Simulation summary

transition-state theory on rev-vdW-DF2//r2SCAN+rVV10 predicts that the reaction CoCp(CO)2 → Co(C5H5)(CO)* + CO (CoCp(CO)2 = dicarbonyl(cyclopentadienyl)cobalt) at a full inhibitor layer of acetic acid (bound by AcOH + OH* → C2H3O2* + H2O; 0.7 per nm²) on methylated a-SiO2 representing SiOCH, with surface densities of 2.8 nm⁻² for Si-CH3 and 1.4 nm⁻² for OH (1.45 nm² supercell, gas pressure 10 Pa) (remark: not checked against measurements; one patch of a glass that a learned potential made; the slab may have a lower form; with estimated vibrations) has an Arrhenius activation energy for reaction from the adsorbed state (250 °C) of 2.12 eV, a common logarithm of the forward reaction rate coefficient (per second, from the adsorbed state) at 250 °C of -7.9, a log10 of the reverse rate constant in s⁻¹ at 250 °C of 11.1 and a log10 of the reaction probability at 250 °C of -20.6.